formula, symmetry, functional, result
OsBr2Cl2, No. 65, r2SCAN+rVV10, distance between the nearest osmium and chlorine atoms 2.27 Å; distance between the nearest osmium and bromine atoms 2.52 Å
intermetallic Ta2V3W6, No. 12, DFT (r2SCAN), distance between the nearest vanadium and tungsten atoms 2.65 Å; nearest-neighbour W–W distance 2.66 Å; distance between the nearest tantalum and vanadium atoms 2.73 Å